monoclinic Y₂PdSn₃ (space group Cm)
functional: DFT (r2SCAN)
atomic volume: 24.2 Å³/atom

orthorhombic SrCeAg₂F₈ (space group Pmmm)
functional: DFT (r2SCAN)
atomic volume: 15.4 Å³/atom